Calculated properties

DFT (r2SCAN) gives Tl₃Ga₉O₂S₁₃ [P6̄, #174] a pressure derivative of the band gap of 73.8 meV/GPa, a calculated derivative of the band gap with respect to ln V of -2.87 eV, a calculated hydrostatic deformation potential of the lowest direct gap (dE/d ln V) of -2.40 eV and a hydrostatic bulk modulus of 39.0 GPa.
r2SCAN+U gives Y2CoGeO6 [P21/c] a pressure derivative of the band gap of -6.0 meV/GPa, a calculated derivative of the band gap with respect to ln V of 1.14 eV, a calculated hydrostatic deformation potential of the lowest direct gap (dE/d ln V) of 1.01 eV, a d ln μ/d ln V of the magnetic moment μ of 0.00 and a hydrostatic bulk modulus of 189 GPa.
DFT (r2SCAN) gives orthorhombic ZnSiN2 [Pna21] a pressure derivative of the band gap of 38.9 meV/GPa, a calculated derivative of the band gap with respect to ln V of -8.33 eV, a calculated hydrostatic deformation potential of the lowest direct gap (dE/d ln V) of -7.14 eV and a hydrostatic bulk modulus of 214 GPa.
DFT (r2SCAN) predicts that CuMg₂GaSe₄ [I4̄2m, #121] has a pressure derivative of the band gap of 77.1 meV/GPa, a calculated derivative of the band gap with respect to ln V of -4.45 eV, a calculated hydrostatic deformation potential of the lowest direct gap (dE/d ln V) of -4.45 eV and a hydrostatic bulk modulus of 57.7 GPa.
r2SCAN+rVV10 gives (ClF2)(BF4) [P21/c] a pressure derivative of the band gap of -10.8 meV/GPa, a calculated derivative of the band gap with respect to ln V of 0.17 eV, a calculated hydrostatic deformation potential of the lowest direct gap (dE/d ln V) of 0.02 eV and a hydrostatic bulk modulus of 15.9 GPa.
DFT (r2SCAN) gives Ba₆PtTi₅O₁₈ [P3m1, #156] a pressure derivative of the band gap of -27.7 meV/GPa, a calculated derivative of the band gap with respect to ln V of 3.64 eV and a hydrostatic bulk modulus of 131 GPa.
DFT (r2SCAN) gives PtScTaO₆ [P4₂nm, #102] a pressure derivative of the band gap of 6.2 meV/GPa, a calculated derivative of the band gap with respect to ln V of -1.40 eV, a calculated hydrostatic deformation potential of the lowest direct gap (dE/d ln V) of -1.98 eV and a hydrostatic bulk modulus of 225 GPa.
r2SCAN+U gives Cr₃B₇O₁₃Cl [F4̄3c, #219] a pressure derivative of the band gap of 19.1 meV/GPa, a calculated derivative of the band gap with respect to ln V of -3.27 eV, a calculated hydrostatic deformation potential of the lowest direct gap (dE/d ln V) of -3.36 eV, a d ln μ/d ln V of the magnetic moment μ of 0.08 and a hydrostatic bulk modulus of 171 GPa.